Crystal & Symmetry & System & Theory & Electronic DOS in a window of about ±0.2 eV centered on the Fermi energy [states/eV per atom] & ΔE vs. the undeformed cell [meV/atom] & avg. in-plane stress (+ = tension) [GPa] \\
\hline
Mo₃C₂P & R32 & -1% biaxial strain in the (0001) plane & PBE & 0.298 & 4.230 & -5.284 \\